Relaxed structures from a DFT study of a Ge vacancy near the interface of HfO2 on Ge(001)

They can include metastable forms and reference structures, such as a clean host or a free molecule. Learned potentials proposed many of the starting structures, and made any amorphous part.

A periodic cell (Ge175H8Hf74O172, charge -2), relaxed in HSE06:
429
Lattice="11.3521 11.3521 0 -11.3521 11.3521 0 -0.0988 -0.4446 27.7928" pbc="T T T"
Ge -0.273 20.139 0.444
Ge 0.349 2.475 0.527
Ge -5.521 7.961 0.518
Ge 5.871 7.96 0.464
Ge -0.243 8.722 0.488
Ge 0.322 13.756 0.463
Ge -3.181 16.892 0.471
Ge -3.255 5.518 0.57
Ge -8.707 11.426 0.614
Ge 2.622 11.373 0.605
Ge -6.255 14.608 0.649
Ge 5.075 14.596 0.649
Ge 3.251 16.343 0.604
Ge 3.294 5.009 0.724
Ge -2.522 11.221 0.685
Ge 8.776 11.271 0.697
Ge -1.545 7 1.697
Ge -4.269 9.777 1.719
Ge 7.072 9.782 1.724
Ge -1.532 18.384 1.668
Ge 4.237 6.913 1.949
Ge -7.148 12.742 1.93
Ge 4.176 12.718 1.912
Ge 1.437 15.419 1.916
Ge 4.166 18.238 1.924
Ge 1.472 4.079 2.009
Ge 1.301 9.879 2.003
Ge -4.4 15.466 1.999
Ge 1.277 21.279 1.97
Ge -1.274 1.388 2.079
Ge -1.269 12.719 2.079
Ge 6.881 15.45 2.07
Ge -0.065 16.957 3.143
Ge -0.064 5.608 3.183
Ge -5.677 11.24 3.191
Ge 5.657 11.24 3.198
Ge 2.762 19.777 3.248
Ge -2.867 8.414 3.26
Ge 2.797 8.411 3.284
Ge -2.861 14.105 3.337
Ge -2.868 19.766 3.252
Ge 2.765 14.025 3.44
Ge 8.481 14.113 3.355
Ge -11.344 11.276 3.537
Ge 0.018 11.257 3.538
Ge -8.551 14.017 3.482
Ge -5.682 16.96 3.453
Ge 5.596 16.967 3.475
Ge -1.45 4.238 4.714
Ge 1.367 6.982 4.674
Ge -7.118 9.851 4.654
Ge 4.244 9.853 4.688
Ge -4.274 12.631 4.692
Ge 7.071 12.627 4.694
Ge -1.443 15.588 4.698
Ge 1.349 18.339 4.651
Ge -4.275 7.062 4.77
Ge 7.094 7.061 4.782
Ge -1.485 9.804 4.778
Ge 9.864 9.814 4.766
Ge -7.123 15.506 4.801
Ge 4.184 15.494 4.811
Ge -9.932 12.676 4.933
Ge 1.418 12.673 4.925
Ge 2.797 5.607 6.14
Ge -0.011 8.398 6.143
Ge -5.71 8.485 6.148
Ge -5.661 14.082 6.146
Ge 5.667 14.07 6.145
Ge 2.758 16.959 6.143
Ge -0.026 19.747 6.131
Ge -0.037 2.828 6.191
Ge -2.833 5.656 6.175
Ge 5.649 8.47 6.17
Ge -8.46 11.236 6.215
Ge 2.877 11.232 6.23
Ge -2.88 11.269 6.164
Ge 8.47 11.268 6.16
Ge -0.048 14.166 6.189
Ge -2.833 16.988 6.176
Ge -4.269 4.193 7.527
Ge -7.15 7.042 7.529
Ge -9.944 9.814 7.55
Ge -1.459 1.369 7.557
Ge 1.402 4.235 7.601
Ge -1.392 7.028 7.632
Ge 4.204 7.035 7.56
Ge 1.414 9.795 7.583
Ge -4.287 9.884 7.595
Ge 7.072 9.891 7.594
Ge -7.058 12.703 7.613
Ge -1.466 12.711 7.577
Ge 4.293 12.679 7.628
Ge -4.278 15.55 7.558
Ge 1.387 15.568 7.615
Ge -1.426 18.395 7.617
Ge -0.001 -0.072 8.933
Ge -5.72 5.613 8.928
Ge -0.016 11.262 8.946
Ge -2.831 2.836 8.973
Ge 2.869 2.827 8.979
Ge 5.646 5.627 8.972
Ge -8.535 8.436 9.003
Ge 2.81 8.405 9.047
Ge -2.813 8.51 8.997
Ge 8.509 8.499 9.01
Ge -5.649 11.306 9.049
Ge 2.83 14.121 8.997
Ge -2.857 14.167 8.994
Ge -0.014 16.985 9.039
Ge 0.072 5.669 9.078
Ge 5.68 11.255 9.062
Ge 1.425 1.363 10.304
Ge -4.275 7.05 10.294
Ge -1.358 4.21 10.407
Ge 6.972 7.175 10.364
Ge 4.275 9.786 10.438
Ge -7.117 9.878 10.399
Ge 9.963 9.924 10.441
Ge 1.421 12.64 10.356
Ge 7.122 12.764 10.365
Ge -1.423 15.555 10.436
Ge 4.237 15.584 10.416
Ge 4.15 4.334 10.459
Ge -1.369 9.885 10.478
Ge -4.223 12.748 10.451
Ge 1.402 18.409 10.459
Ge 1.481 7.013 10.605
Ge -2.809 5.714 11.71
Ge -2.85 17.158 11.679
Ge 0.082 2.736 11.8
Ge -5.681 8.427 11.753
Ge 2.758 11.155 11.779
Ge -8.538 11.345 11.773
Ge 8.589 11.446 11.816
Ge 0.009 14.049 11.766
Ge 5.661 14.118 11.787
Ge -5.733 14.191 11.75
Ge -2.714 11.422 11.882
Ge 2.76 16.948 11.878
Ge 0.049 19.874 11.912
Ge 5.432 8.246 12.019
Ge 0.121 8.588 11.989
Ge 3.094 5.86 12.171
Ge 6.93 10.075 12.887
Ge -4.185 15.602 13.015
Ge -4.081 4.124 13.059
Ge -4.255 9.968 13.07
Ge 4.133 12.687 13.069
Ge 1.427 4.242 13.198
Ge -7.131 7.034 13.222
Ge -1.388 7.069 13.249
Ge -7.167 12.805 13.194
Ge 1.291 15.5 13.235
Ge -1.32 1.426 13.34
Ge -9.871 9.986 13.332
Ge -1.441 18.481 13.279
Ge -1.262 12.751 13.445
Ge 1.826 9.639 13.537
Ge -5.409 5.696 14.269
Ge 5.852 5.956 14.286
Ge 8.248 8.697 14.338
Ge -0.494 5.128 14.413
Ge -5.802 11.242 14.43
Ge -2.244 3.366 14.528
O 7.019 7.331 14.54
Ge -3.079 8.404 14.516
Ge 5.566 11.331 14.452
Ge -2.341 14.767 14.509
Ge -0.558 16.534 14.451
Ge -8.09 8.844 14.589
Ge 2.668 13.924 14.566
Ge 2.584 2.608 14.713
O -4.486 7.245 14.705
Ge 0.508 11.41 14.831
Ge 0.22 0.179 14.85
O -6.919 10.082 15.218
O 4.594 10.177 15.324
O 1.463 1.366 15.532
H 6.41 12.173 15.464
H -5.02 11.911 15.587
O 1.641 12.74 15.575
O 3.837 14.585 15.635
Ge 4.133 7.067 15.74
H -0.074 5.417 15.841
H 0.044 16.725 15.827
O -5.392 5.25 15.995
O -4.854 16.665 15.965
O 8.012 9.081 16.095
O -2.702 3.089 16.217
O -8.623 8.495 16.182
O -0.323 10.8 16.243
O -2.845 14.531 16.193
O 3.206 17.139 16.237
O 2.837 8.185 16.264
O -3.235 8.847 16.26
O 10.809 10.935 16.297
O -7.94 14.2 16.25
O -2.163 17.96 16.383
O 3.262 5.68 16.519
Hf 7.299 7.149 16.642
O -2.811 5.972 16.704
Hf -4.672 7.14 16.831
O 5.262 7.884 16.842
O -0.012 7.922 16.99
O -6.243 8.149 17.144
Hf 4.122 9.832 17.23
O 4.251 12.005 17.348
Hf 4.108 15.751 17.276
Hf -3.841 4.211 17.441
O 2.113 10.513 17.44
O -7.069 11.841 17.437
O 5.799 14.414 17.426
O 0.463 19.468 17.389
Hf 1.708 6.917 17.527
O -9.276 10.644 17.456
Hf -4.082 15.4 17.487
Hf 2.187 18.33 17.457
O 8.082 11.913 17.577
O -3.298 11.962 17.639
O -5.74 14.272 17.625
Hf -7.351 9.714 17.729
Hf -8.957 12.624 17.667
O 0.555 17.047 17.811
Hf 3.888 4.212 17.865
O 0.205 5.59 17.87
Hf 0.253 9.743 17.925
Hf 2.347 12.515 17.863
Hf 6.151 12.514 17.938
O 2.399 14.565 17.856
O 6.017 10.336 18.042
Hf -1.107 18.24 18.021
Hf 0.164 21.391 18.038
Hf -3.191 9.862 18.136
Hf 8.108 9.911 18.126
Hf -5.229 12.343 18.088
O 2.059 3.264 18.238
Hf -1.536 6.669 18.213
O -5.167 10.276 18.241
O -5.44 5.663 18.334
O -1.565 20.145 18.37
O 5.579 5.402 18.46
O -3.651 7.745 18.545
O 7.404 7.937 18.459
O -3.154 16.867 18.514
O 0.428 1.036 18.596
O 0.451 12.634 18.636
Hf -1.724 1.57 18.655
O -1.431 10.856 18.677
Hf -1.627 12.946 18.666
O -8.529 8.303 18.843
O 2.973 16.872 18.796
O -0.95 3.444 18.933
O -0.838 14.95 18.851
O -3.008 5.263 18.985
O 2.65 5.621 18.978
O 1.675 8.235 18.957
O -1.344 8.548 19.035
O 7.927 14.121 18.955
O -3.265 14.255 19.025
Hf 1.091 15.54 19.057
O 9.803 10.949 19.188
Hf 0.781 4.302 19.387
O 3.861 9.75 19.381
Hf 6.601 6.545 19.709
O -7.177 10.128 19.773
O 5.645 12.318 19.825
O -8.47 12.509 19.779
Hf -4.543 6.47 19.936
O -10.354 10.123 19.881
O 2.8 12.372 19.874
O 0.613 10.296 19.991
O -5.488 12.342 20.024
O 4.281 15.042 20.007
O -7.239 15.06 19.986
O -1.161 17.673 20.011
O -1.02 5.915 20.144
O 7.537 10.254 20.089
O -3.392 10.184 20.198
Hf -2.214 15.731 20.246
Hf 5.529 10.269 20.448
Hf -2.32 3.99 20.493
O 5.828 8.213 20.474
O -5.329 8.195 20.581
Hf -10.298 12.125 20.631
O -1.629 1.684 20.703
Hf -8.706 9.123 20.741
Hf 2.372 9.129 20.681
Hf -1.463 9.826 20.709
O -1.287 12.806 20.654
O 1.229 14.282 20.695
Hf -5.406 10.281 20.834
O 1.308 16.802 20.794
Hf 3.431 16.751 20.8
O 1.086 2.804 20.872
Hf 3.33 5.449 20.938
Hf 0.898 12.272 20.859
Hf -6.935 13.384 21.024
Hf 4.395 13.397 21.006
O -3.591 16.994 21.048
O 1.233 5.369 21.12
Hf 9.202 10.552 21.171
O -3.498 5.464 21.341
O -5.968 5.773 21.449
O 5.297 5.836 21.436
O 3.248 7.389 21.356
O 3.374 18.67 21.396
O -0.878 15.817 21.771
O -1.971 8.235 21.856
O 4.094 9.626 21.925
O -3.187 14.637 21.86
Hf -0.382 18.056 21.863
O -1.968 20.061 21.888
O -0.946 4.049 22.027
Hf -0.489 6.543 22.002
O 0.69 8.256 21.956
O -9.313 10.856 22.018
O 0.85 19.688 22.016
O -3.389 3.101 22.116
O 1.864 10.805 22.06
O 10.919 11.248 22.133
O -7.152 9.54 22.162
O -0.679 10.869 22.27
O 5.304 11.715 22.267
Hf -6.217 7.749 22.428
Hf 5.11 7.819 22.367
O -6.028 11.728 22.392
Hf 0.944 15.312 22.45
O 8.228 11.653 22.517
O 3.052 13.1 22.468
O -8.209 13.152 22.543
O 2.973 15.773 22.521
O 3.034 4.436 22.645
O -3.352 11.827 22.582
Hf -1.967 13.155 22.64
O -5.999 14.558 22.584
Hf -4.567 15.978 22.563
Hf 1.016 3.842 22.683
O 5.244 14.486 22.662
Hf -1.781 1.99 22.846
Hf -4.654 4.539 22.763
O -4.618 9.304 22.767
O 6.669 9.272 22.756
O 0.243 13.303 22.957
O 6.714 6.774 23.277
Hf 3.507 11.224 23.326
O -1.841 17.855 23.298
Hf 0.567 21.216 23.313
O -4.65 6.729 23.391
Hf 0.554 9.699 23.405
Hf -7.783 11.247 23.408
O 0.734 17.175 23.402
O 0.242 2.093 23.497
O -1.889 6.343 23.49
O 0.64 5.693 23.572
Hf 8.314 8.228 23.628
Hf -3.024 8.139 23.689
Hf 6.642 11.139 23.827
Hf -4.648 11.18 23.973
Hf 3.671 14.593 24.002
Hf -7.509 14.608 24.076
O 2.44 9.642 24.166
O -6.808 7.5 24.348
O 4.553 7.475 24.292
O -8.988 9.777 24.27
O -1.056 8.909 24.423
O -1.836 14.728 24.355
O -1.048 20.432 24.352
O -2.008 3.39 24.495
O 1.582 14.98 24.521
O -4.059 16.046 24.494
O -1.681 12.304 24.645
O 1.835 3.659 24.728
O -4.178 4.642 24.729
O 4.872 10.46 24.654
O 9.374 12.314 24.685
O -6.451 10.45 24.755
O 2.785 12.707 24.85
O -3.333 9.901 24.909
O 7.951 9.911 24.89
O 6.748 12.88 24.927
O 4.62 16.106 24.898
O 4.763 4.725 25.034
O -8.277 12.743 24.968
Hf 0.781 13.029 24.959
Hf -2.099 16.738 24.962
O 0.385 11.018 25.055
O -11.047 11.173 25.078
O -4.357 12.894 25.065
Hf -2.171 5.348 25.192
Hf 6.027 6.301 25.231
Hf 1.077 1.688 25.305
Hf -5.403 6.291 25.32
Hf 1.377 17.051 25.371
O -3.281 18.38 25.411
Hf 1.344 5.664 25.518
O -3.35 7.034 25.513
Hf -7.78 8.832 25.6
Hf 3.585 8.789 25.583
Hf -1.548 10.504 25.595
Hf 9.741 10.573 25.582
O 2.129 7.443 25.752
Hf -2.72 13.626 25.82
Hf 8.3 13.615 25.812
O 2.132 18.809 25.762
O -0.439 17.068 26.018
O -0.477 5.685 26.188
O 5.21 7.815 26.626
O -0.386 13.643 26.613
O -0.281 2.413 26.688
O -6.202 7.809 26.688
O -2.773 15.503 26.847
O 2.419 16.139 26.852
H 0.331 19.315 26.944
O -2.855 4.079 26.986
O 2.404 4.89 27.026
H 0.397 7.905 27.007
O -2.665 11.794 27.01
O 8.53 11.858 27.043
H -5.91 13.768 27.027
H 5.485 13.763 27.04
O -8.091 9.941 27.237
O 3.254 9.924 27.2
O -4.72 6.051 27.638
O -1.434 9.636 27.59
O 9.869 9.708 27.576
O 1.426 12.135 27.631
O -9.844 12.247 27.591
O -4.653 17.427 27.575

A periodic cell (Ge175H8Hf74O172, charge -3, net moment 1 μB), relaxed in HSE06:
429
Lattice="11.3521 11.3521 0 -11.3521 11.3521 0 -0.0988 -0.4446 27.7928" pbc="T T T"
Ge -0.282 20.195 0.429
Ge 0.415 2.502 0.528
Ge -5.528 7.959 0.519
Ge 5.931 7.962 0.478
Ge -0.258 8.758 0.478
Ge 0.312 13.708 0.487
Ge -3.147 16.877 0.546
Ge -3.252 5.529 0.59
Ge -2.574 11.272 0.64
Ge 2.646 11.331 0.646
Ge -8.676 11.42 0.633
Ge 3.345 5.022 0.688
Ge 8.758 11.348 0.698
Ge -6.209 14.619 0.686
Ge 5.096 14.584 0.683
Ge 3.27 16.324 0.667
Ge -1.545 7.023 1.702
Ge -4.267 9.781 1.713
Ge 7.103 9.802 1.744
Ge -1.499 18.405 1.671
Ge 4.266 6.917 1.949
Ge -7.124 12.748 1.946
Ge 4.194 12.699 1.933
Ge 1.429 15.389 1.925
Ge 4.175 18.239 1.948
Ge 1.512 4.117 1.997
Ge 1.302 9.859 2.024
Ge 1.285 21.286 1.978
Ge -1.247 1.427 2.07
Ge -1.304 12.716 2.078
Ge -4.403 15.505 2.075
Ge 6.901 15.451 2.095
Ge -0.052 5.619 3.182
Ge -5.666 11.234 3.207
Ge 5.675 11.235 3.223
Ge -0.046 16.958 3.151
Ge -2.876 8.42 3.267
Ge 2.811 8.401 3.294
Ge -2.839 19.774 3.264
Ge 2.762 19.777 3.265
Ge 2.773 14.016 3.448
Ge -2.857 14.113 3.363
Ge 8.506 14.119 3.376
Ge 5.658 5.626 3.504
Ge -11.336 11.294 3.534
Ge 0 11.258 3.529
Ge -8.529 14.042 3.485
Ge 5.606 16.967 3.491
Ge -1.428 4.244 4.731
Ge 1.381 6.975 4.688
Ge 4.253 9.848 4.704
Ge -7.116 9.851 4.669
Ge -4.265 12.628 4.709
Ge 7.094 12.623 4.713
Ge -1.43 15.594 4.711
Ge 1.357 18.335 4.67
Ge -4.271 7.057 4.786
Ge 7.11 7.077 4.8
Ge -1.484 9.803 4.779
Ge 9.883 9.824 4.777
Ge -7.12 15.512 4.839
Ge 4.191 15.488 4.817
Ge -9.92 12.691 4.929
Ge 1.415 12.665 4.921
Ge -0.009 8.4 6.141
Ge 5.68 14.071 6.149
Ge -0.02 19.747 6.148
Ge -0.021 2.825 6.212
Ge 2.795 5.603 6.171
Ge -2.827 5.65 6.19
Ge -5.712 8.475 6.163
Ge 5.659 8.471 6.191
Ge -8.459 11.242 6.226
Ge 2.877 11.234 6.233
Ge -2.871 11.262 6.176
Ge 8.482 11.256 6.185
Ge -5.649 14.077 6.163
Ge -0.034 14.165 6.196
Ge 2.768 16.95 6.156
Ge -2.822 16.99 6.189
Ge -4.26 4.179 7.548
Ge -1.451 1.36 7.577
Ge 1.416 4.223 7.632
Ge -7.154 7.033 7.553
Ge -1.382 7.026 7.632
Ge 4.212 7.032 7.577
Ge -9.944 9.815 7.568
Ge 1.413 9.798 7.581
Ge -4.276 9.867 7.598
Ge 7.084 9.878 7.624
Ge -7.049 12.698 7.627
Ge -1.451 12.706 7.582
Ge 4.303 12.682 7.626
Ge -4.262 15.544 7.569
Ge 1.398 15.564 7.63
Ge -1.422 18.396 7.638
Ge -5.714 5.605 8.945
Ge -0.008 -0.084 8.965
Ge -2.829 2.813 9.004
Ge 2.894 2.82 9.01
Ge 5.654 5.611 8.979
Ge -8.55 8.425 9.028
Ge 2.803 8.415 9.041
Ge -2.802 8.498 9.004
Ge -5.636 11.284 9.045
Ge -0.007 11.261 8.961
Ge 2.845 14.117 9.009
Ge -2.837 14.155 9.001
Ge 0.076 5.672 9.078
Ge 8.501 8.47 9.056
Ge 5.686 11.262 9.063
Ge -0.01 16.978 9.054
Ge 1.432 1.357 10.315
Ge -4.265 7.041 10.308
Ge -1.352 4.212 10.402
Ge 6.959 7.134 10.408
Ge 4.272 9.8 10.418
Ge -7.109 9.864 10.396
Ge 1.434 12.642 10.373
Ge -4.202 12.718 10.437
Ge 7.132 12.728 10.408
Ge 4.244 15.578 10.439
Ge 4.198 4.313 10.494
Ge -1.355 9.866 10.488
Ge 9.95 9.907 10.482
Ge -1.418 15.551 10.452
Ge 1.371 18.411 10.502
Ge 1.501 7 10.595
Ge -2.8 5.699 11.72
Ge -2.884 17.079 11.725
Ge 0.1 2.764 11.79
Ge -5.676 8.421 11.759
Ge 2.769 11.153 11.793
Ge -8.53 11.325 11.764
Ge 0.032 14.054 11.788
Ge 5.672 14.106 11.807
Ge -5.648 14.163 11.759
Ge -2.705 11.395 11.885
Ge 8.572 11.391 11.894
Ge 2.766 16.958 11.897
Ge 5.346 8.218 11.994
Ge 0.141 8.564 11.987
Ge -0.002 19.857 11.99
Ge 3.149 5.896 12.175
Ge 6.88 9.984 12.922
Ge -4.064 4.108 13.076
Ge -4.261 9.958 13.086
Ge 4.149 12.679 13.097
Ge -7.138 12.791 13.145
Ge -4.1 15.485 13.121
Ge 1.454 4.279 13.183
Ge -7.124 7.042 13.239
Ge -1.29 1.447 13.328
Ge -1.374 7.052 13.25
Ge -9.856 9.986 13.345
Ge 1.32 15.507 13.276
Ge -1.532 18.429 13.329
Ge -1.193 12.675 13.437
Ge 1.869 9.584 13.537
Ge -5.417 5.667 14.273
Ge 5.66 5.663 14.28
Ge -0.47 5.125 14.431
Ge 7.995 8.469 14.408
Ge -5.81 11.248 14.438
Ge -2.221 3.36 14.549
Ge -3.082 8.369 14.497
Ge 5.52 11.261 14.485
Ge -2.23 14.652 14.533
Ge -0.558 16.502 14.466
Ge 2.673 2.671 14.64
O 6.798 7.105 14.621
Ge -8.089 8.848 14.626
Ge 2.68 13.913 14.6
O -4.485 7.209 14.696
Ge 0.312 0.271 14.814
Ge 0.528 11.338 14.84
O -6.943 10.118 15.258
Ge 3.781 7.311 15.448
O 4.463 10.179 15.35
O 1.579 1.435 15.502
H 6.372 12.086 15.51
H -5.016 11.944 15.561
O 1.63 12.717 15.576
O 3.778 14.511 15.777
H -0.056 5.431 15.858
H -0.085 16.798 15.883
O -5.415 5.218 15.997
O 7.624 8.921 16.114
O -7.777 14.329 16.115
O -5.395 16.546 16.052
O -2.687 3.053 16.236
O -8.621 8.466 16.208
O -3.228 8.795 16.239
O 2.551 8.348 16.33
O -0.33 10.797 16.265
O 10.891 11.077 16.263
O -2.668 14.43 16.256
O 3.153 17.111 16.322
O 3.118 5.795 16.4
O -2.827 5.931 16.71
O -2.828 17.371 16.674
Hf -4.679 7.102 16.823
Hf 6.739 7.114 16.77
O 4.898 7.913 16.873
O -0.106 7.875 17.049
O -6.188 8.205 17.129
Hf 3.992 9.832 17.277
Hf -3.854 4.177 17.439
O -9.222 10.685 17.43
O 4.215 12.008 17.368
Hf -3.811 15.583 17.441
Hf 4.049 15.743 17.381
O 0.445 19.459 17.44
Hf 1.701 6.901 17.547
O 2.057 10.577 17.524
O -3.248 11.888 17.459
O -6.99 11.988 17.482
O 5.779 14.394 17.477
Hf 2.122 18.347 17.514
Hf 4.06 4.358 17.624
O 8.048 11.873 17.558
Hf -8.877 12.661 17.637
O -5.564 14.44 17.585
O -1.65 20.26 17.622
Hf -7.281 9.774 17.735
Hf 2.317 12.582 17.794
O 0.209 5.568 17.944
Hf 6.115 12.475 17.925
O 2.248 14.631 17.888
O 0.341 17.103 17.889
Hf 0.172 21.395 17.939
Hf 0.244 9.699 17.958
Hf -1.364 18.308 17.999
O 2.202 3.315 18.118
Hf -3.261 9.851 18.061
Hf 8.041 9.877 18.095
O 5.958 10.273 18.053
O -5.166 10.382 18.126
Hf -5.083 12.52 18.08
Hf -1.54 6.647 18.239
O -5.496 5.666 18.339
O 5.88 5.662 18.41
Hf -1.614 12.861 18.443
O -3.653 7.723 18.533
O 7.608 7.78 18.52
O 0.433 1.072 18.571
Hf -1.71 1.535 18.602
O 0.447 12.576 18.629
O -1.464 10.785 18.655
O -8.477 8.333 18.827
O -0.911 14.832 18.83
O -0.923 3.413 18.945
O 2.799 5.653 18.896
O -3.363 14.013 18.906
O 7.964 14.098 18.944
O 2.848 16.892 18.858
O -3.051 5.237 18.985
O 1.659 8.232 19
O -2.899 16.61 18.985
O -1.29 8.464 19.143
O 9.812 10.841 19.109
Hf 0.939 15.599 19.076
Hf 0.871 4.196 19.313
O 3.838 9.75 19.437
O -10.353 10.116 19.829
O -7.113 10.142 19.794
O 5.645 12.284 19.823
O 2.783 12.436 19.839
O -8.475 12.509 19.752
Hf -4.573 6.461 19.935
O -7.115 15.08 19.862
O 4.234 15.054 19.942
Hf -4.501 17.817 19.924
O -1.143 18.471 19.936
O 0.577 10.294 20.019
O -5.446 12.344 20.018
O -3.422 10.119 20.127
O 7.538 10.254 20.079
O -1.104 5.902 20.203
Hf -2.344 15.211 20.401
Hf -2.313 3.996 20.479
O 5.946 8.172 20.529
Hf 5.525 10.224 20.474
O -1.394 12.857 20.529
O -5.322 8.189 20.602
Hf -10.32 12.089 20.582
O -1.636 1.583 20.653
Hf -8.687 9.137 20.723
Hf 2.347 9.101 20.723
Hf -1.503 9.766 20.678
O 1.174 14.36 20.698
O 1.111 2.765 20.848
Hf 3.414 5.446 20.846
Hf 0.944 12.316 20.793
Hf 3.376 16.742 20.825
Hf -5.359 10.289 20.902
Hf -6.936 13.392 20.901
O 1.221 16.921 20.857
O 1.276 5.329 21.013
Hf 4.396 13.403 20.959
Hf 9.18 10.732 21.139
O -3.539 5.444 21.34
O -3.586 16.611 21.27
O -6.011 5.755 21.445
O 3.265 7.359 21.375
O 3.362 18.669 21.37
O 5.349 5.826 21.462
O -0.923 15.978 21.558
Hf -0.361 18.176 21.689
O -1.99 8.229 21.899
O -0.925 3.985 22.018
Hf -0.49 6.553 22.002
O 0.677 8.269 21.997
O 4.09 9.578 21.962
O -9.311 10.87 21.989
O -1.937 20.331 21.975
O -3.369 3.104 22.116
O 1.837 10.817 22.061
O 0.903 19.725 22.067
O -0.413 -0.003 22.165
O -7.174 9.516 22.188
O -3.138 14.331 22.157
O -0.746 10.894 22.252
O 5.266 11.705 22.26
Hf -6.226 7.718 22.436
Hf 5.122 7.766 22.389
O -3.42 11.457 22.446
O -6.023 11.698 22.41
O 3.043 13.108 22.403
O 3.1 4.408 22.547
O 8.183 11.74 22.532
Hf -1.972 12.703 22.519
O -8.168 13.167 22.51
O -5.955 14.451 22.469
Hf 0.785 15.354 22.477
O 2.824 15.799 22.531
Hf 1.075 3.847 22.627
O 5.192 14.52 22.594
Hf -4.667 4.518 22.771
O -4.673 9.207 22.835
O 6.647 9.259 22.805
O 0.209 13.303 22.827
Hf -4.56 15.824 22.825
Hf -1.737 2.04 22.87
O -1.86 18.037 23.066
O 6.795 6.704 23.329
Hf 3.457 11.249 23.34
Hf 0.537 21.262 23.319
O -4.671 6.653 23.415
Hf 0.524 9.741 23.439
Hf -7.792 11.246 23.371
O 0.279 2.163 23.541
O 0.695 5.689 23.52
O -1.864 6.339 23.511
Hf 8.357 8.332 23.611
O 0.402 17.115 23.597
Hf -3.036 8.137 23.727
Hf 6.609 11.164 23.816
Hf -4.688 11.172 24.014
Hf -7.436 14.565 23.954
Hf 3.595 14.568 23.958
O 2.401 9.66 24.206
O 4.656 7.486 24.349
O -9.016 9.828 24.296
O -6.82 7.487 24.358
O -1.083 8.962 24.45
O -1.031 20.484 24.43
O -1.998 3.43 24.496
O -1.192 14.876 24.508
O 1.584 15.01 24.532
O -1.72 12.408 24.585
O -3.519 15.824 24.613
O -6.112 16.038 24.609
O 1.962 3.699 24.668
O 4.832 10.481 24.666
O 9.328 12.394 24.701
Hf -1.66 16.905 24.708
O -4.181 4.566 24.775
O -6.464 10.451 24.77
O 2.689 12.734 24.771
O -4.317 12.988 24.85
O -3.354 9.913 24.929
O 7.95 9.988 24.904
O -8.203 12.767 24.932
O 6.654 12.908 24.898
Hf 0.593 13.169 24.886
O 4.592 16.08 24.857
O 0.316 11.107 25.016
O -11.061 11.261 25.084
Hf -2.153 5.356 25.218
Hf 1.151 1.732 25.307
Hf -5.435 6.245 25.328
Hf 6.221 6.382 25.27
O -3.113 18.378 25.34
Hf 1.396 5.663 25.476
O -3.365 7.014 25.522
Hf 1.432 17.056 25.454
Hf 3.625 8.812 25.578
Hf -7.767 8.859 25.593
Hf -1.595 10.6 25.619
Hf 9.732 10.661 25.604
Hf -2.727 13.992 25.577
O 2.18 7.431 25.715
Hf 8.188 13.697 25.763
O 2.156 18.826 25.755
O -0.421 5.68 26.159
O -0.354 17.196 26.176
O 5.301 7.836 26.629
O -0.127 2.523 26.69
O -6.21 7.789 26.686
O -0.397 13.589 26.657
O 2.616 4.896 26.907
O 2.476 16.153 26.901
H 0.314 19.416 26.914
O -2.828 4.096 27.007
H 0.367 7.916 26.996
O -2.758 11.794 26.957
O 8.498 11.949 27.051
H -5.857 13.801 27.058
H 5.499 13.775 27.063
O -2.746 15.285 27.127
O 3.286 9.882 27.236
O -8.056 9.935 27.258
O -4.566 17.441 27.548
O -1.436 9.677 27.587
O 9.856 9.784 27.587
O -9.803 12.241 27.602
O -4.732 6.036 27.652
O 1.423 12.073 27.717
